r2SCAN+rVV10 gives the reaction [C4H10O3P]H* + Hf(NMe2)4 → [C4H10O3P]Hf(NMe2)3* + HNMe2 (Hf(NMe2)4 = tetrakis(dimethylamido)hafnium) at a full inhibitor layer of butylphosphonic acid (bound by BuPO3H2 → PC4H10O3* + ½ H2; 5.7 per nm²), less one molecule per cell, on clean Ru(0001) surface (1.57 nm² periodic slab model) (remark: not checked against measurements; a lower path may exist; an inhibitor lifts off the surface, over an unknown barrier; from a constrained structure, not a true saddle; the reference layer relaxed to a lower form) an apparent barrier (transition state vs. separated reactants) of 0.64 eV and an activation energy E_a referenced to the adsorbed state of 1.28 eV.

r2SCAN+rVV10 predicts that the reaction O-H* + Mo(NtBu)2(NMe2)2 → O-Mo(NtBu)2(NMe2)* + HNMe2 (Mo(NtBu)2(NMe2)2 = bis(tert-butylimido)bis(dimethylamido)molybdenum) at a full inhibitor layer of bis(dimethylamino)dimethylsilane (bound by SiMe2(NMe2)2 + H* → SiC4H12N* + C2H7N; 1.8 per nm²) on non-crystalline Al2O3 with 7.2 surface OH groups per square nanometer (1.11 nm² periodic slab model) (remark: not checked against measurements; an unconfirmed saddle; one patch of a glass that a learned potential made; the slab has a lower form) has an apparent barrier (transition state vs. separated reactants) of 0.53 eV and an E_TS(inhibited) − E_TS(uninhibited), each at its best site of 1.71 eV.

HSE06-D3(BJ)//r2SCAN+rVV10 gives the reaction Si2H6 → SiH2(SiH3)* + H* (opening one of the surface's Si-O bonds) on a-SiO2 in the dried state (surface concentration of free OH: 1.4/nm²) with Si sites that are strained and exposed (1.45 nm² periodic slab model) (remark: r2SCAN+rVV10 missed its lab check on barriers; one patch of a glass that a learned potential made; the slab has a lower form) an apparent barrier (transition state vs. separated reactants) of -0.26 eV.

optB88-vdW//r2SCAN+rVV10 predicts that the reaction Mo(PhEt)2 → C16H19Mo* + H* (by C-H scission; Mo(PhEt)2 = bis(ethylbenzene)molybdenum) at a full inhibitor layer of pyridine (bound by pyridine → C5H4N* + ½ H2; 4.7 per nm²) on clean W(110) surface (1.48 nm² periodic slab model) (remark: not checked against measurements; a structure isn't fully relaxed; the inhibitors move aside, over an unknown barrier) has an apparent barrier (transition state vs. separated reactants) of 1.26 eV, an E_TS(inhibited) − E_TS(uninhibited), each at its best site of 4.15 eV and an E(adsorbed products) − E(separated reactants) of 0.83 eV.

optB88-vdW//r2SCAN+rVV10 predicts that the reaction MoO2Cl2 → MoO2Cl* + Cl* at a full inhibitor layer of ethanethiol (bound by EtSH → C2H5S* + ½ H2; 5.9 per nm²) on bare Mo(110) (1.54 nm² cell) (remark: not checked against measurements; the top may be a constrained point on the way into the layer) has an apparent barrier (transition state vs. separated reactants) of -0.06 eV.

HSE06-D3(BJ)//r2SCAN+rVV10 predicts that the reaction [C4H11O3Si]* + Mo(CO)6 → [C4H11O3Si]Mo(CO)5* + CO at a full inhibitor layer of butyltrihydroxysilane (bound by Si(nBu)(OH)3 + NH2* → SiC4H11O3* + NH3; 3.4 per nm²) on amorphous Si3N4 with 4.3×10¹⁴ cm⁻² NH2 and 4.3×10¹⁴ cm⁻² NH (1.16 nm² periodic slab model) (remark: not checked against measurements; from a constrained structure, not a true saddle; its edge-sharing tetrahedra may be unusually reactive; one patch of a glass that a learned potential made; the slab has a lower form) has an apparent barrier (transition state vs. separated reactants) of 1.27 eV and an activation energy E_a referenced to the adsorbed state of 1.80 eV.

HSE06-D3(BJ)//r2SCAN+rVV10 predicts that the reaction O-H* + Hf(NMe2)4 → O-Hf(NMe2)3* + HNMe2 (Hf(NMe2)4 = tetrakis(dimethylamido)hafnium) at a full inhibitor layer of aniline (bound by aniline + OH* → C6H6N* + H2O; 2.3 per nm²), less one molecule per cell, on hydroxylated m-ZrO2(-111) slab carrying 4.5 bridging OH per nm² (1.33 nm² periodic slab model) (remark: not checked against measurements; other bonds change too) has an apparent barrier (transition state vs. separated reactants) of -2.25 eV, an E_TS(inhibited) − E_TS(uninhibited), each at its best site of 0.45 eV, an E(adsorbed products) − E(separated reactants) of -2.31 eV and a reaction energy including product desorption, relative to the separated reactants of -2.56 eV.

optB88-vdW//r2SCAN+rVV10 gives the reaction MoF6 → MoF5* + F* at a full inhibitor layer of acetylacetone (enol) (bound by Hacac → C5H7O2* + ½ H2; 3.4 per nm²) on bare TiN(100) surface (1.78 nm² periodic slab model) (remark: not checked against measurements; the top may be a constrained point on the way into the layer) an apparent barrier (transition state vs. separated reactants) of -0.37 eV and an E_TS(inhibited) − E_TS(uninhibited), each at its best site of 3.59 eV.